Simulation summary

Within DFT (r2SCAN), the (100) facet of Li2SiO3 (Cmc2_1, No. 36) is found to have an ionization energy of 6.2 eV.
The (120) facet of C7H12 (P-1, No. 2) was studied in r2SCAN+rVV10, where its ionization energy equals 5.2 eV.
The (010) facet of Li2Ge2O5 (Imm2, No. 44) was studied in DFT (r2SCAN), where its ionization energy equals 6.0 eV.
Within DFT (r2SCAN), the (100) facet of cadmium zinc phosphide (CdZnP4) (Pna2_1, No. 33) is found to have an ionization energy of 4.8 eV.
Within r2SCAN+rVV10, the (010) facet of Mg2Zn2N2IBr (Pbca, No. 61) is found to have an ionization energy of 5.6 eV.
The (100) facet of Ca2GeSe4 (Pnma, No. 62) was studied in DFT (r2SCAN), where its ionization energy equals 5.9 eV.
Within r2SCAN+rVV10, the (013) facet of thallium gallium aluminum iodide (TlGaAlI3) (P2_1/m, No. 11) is found to have an ionization energy of 4.8 eV.
The (010) surface of MgInGaSnN4 (Pc) was studied in DFT (r2SCAN), where its ionization energy equals 5.6 eV.
The (010) facet of MgAl3As3Te (Pmn2_1, No. 31) was studied in DFT (r2SCAN), where its ionization energy equals 5.5 eV.
The (100) surface of Mg3Nb2O8 (P2/c) was studied in DFT (r2SCAN), where its ionization energy equals 6.1 eV.
The (102) surface of La2ThO4Te (P4/mmm) was studied in r2SCAN+rVV10, where its ionization energy equals 3.6 eV.
The (11-20) facet of lead mercury selenide (PbHgSe2) (P3m1, No. 156) was studied in r2SCAN+rVV10, where its ionization energy equals 5.3 eV.
Within DFT (r2SCAN), the (100) facet of Na2Mg2Al(PO4)3 (C2, No. 5) is found to have an ionization energy of 6.8 eV.
The (001) facet of cesium lead magnesium telluride (Cs2PbMgTe4) (Fddd, No. 70) was studied in r2SCAN+rVV10, where its ionization energy equals 4.7 eV.
The (001) facet of lithium mercury indium sulfide (LiHg2InS4) (I-42m, No. 121) was studied in DFT (r2SCAN), where its ionization energy equals 6.2 eV.
Within DFT (r2SCAN), the (11-20) facet of lead lutetium oxide (Pb3Lu2O6) (R-3c, No. 167) is found to have an ionization energy of 4.4 eV.
Within r2SCAN+rVV10, the (111) facet of NaBr2Cl (Pnma, No. 62) is found to have an ionization energy of 6.4 eV.
The (11-1) facet of erbium bismuth oxide (ErBiO4) (P2/c, No. 13) was studied in DFT (r2SCAN) (remark: 4f levels left out), where its ionization energy equals 7.1 eV.
Within r2SCAN+rVV10, the (100) facet of magnesium aluminum telluride (MgAl2Te4) (I-4, No. 82) is found to have an ionization energy of 5.6 eV.
Within r2SCAN+rVV10, the (20-1) facet of Be3Al2GeSe4 (C2, No. 5) is found to have an ionization energy of 5.5 eV.
The (010) facet of hafnium titanium oxide (Hf3Ti7O20) (P2/c, No. 13) was studied in DFT (r2SCAN), where its ionization energy equals 7.8 eV.
The (0001) facet of Bi2TeS2 (R-3m, No. 166) was studied in DFT (r2SCAN), where its ionization energy equals 6.4 eV.
Within DFT (r2SCAN), the (112) facet of hafnium zirconium ruthenium telluride (HfZrRu2Te2) (P-4m2, No. 115) is found to have an ionization energy of 3.8 eV.
Within DFT (r2SCAN), the (010) facet of CsRbIr2Ta2O12 (Imm2, No. 44) is found to have an ionization energy of 6.0 eV.